Computed values

We ran RPBE//r²SCAN+rVV10 on the reaction N-TaCl4* + NH3 → N-TaCl3(NH2)* + HCl (co-reactant's ligand exchange; following N-H* + TaCl5 → N-TaCl4* + HCl; the grafted Ta is bonded to one N of the surface; one surface proton has also moved) on β-Si3N4(0001) with 6.0 surface NH2 and 6.0 surface NH species per square nanometre (1.50 nm² cell) (remark: r2SCAN+rVV10 missed its lab check on barriers; the saddle may be that of another motion) and found that its Ea, largest rise from a local minimum to a saddle point is 1.10 eV and its transition state energy with respect to the isolated reactants is 0.70 eV.

We ran HSE06-D3(BJ)//r²SCAN+rVV10 on the reaction B-O-H* + ZrCl4 → B-O-ZrCl3* + HCl (next cycle's ligand exchange; following O-H* + BCl3 → O-BCl2* + HCl and then O-BCl2* + H2O → O-BCl(OH)* + HCl and then O-BCl(OH)* + H2O → O-B(OH)2* + HCl; the grafted B is bonded to one O of the surface) on hydroxylated α-cristobalite SiO2(101) (single silanols, 4.9 OH/nm²) (1.63 nm² cell) (remark: r2SCAN+rVV10 missed its lab check on barriers) and found that its activation energy from the adsorbed state is 0.81 eV, its ETS relative to the separated reactants is -0.36 eV, its Ea,rev (from adsorbed products) is 0.32 eV and its overall barrier height including desorption, max(Ej − Ei) over all states i and later states j is 1.03 eV.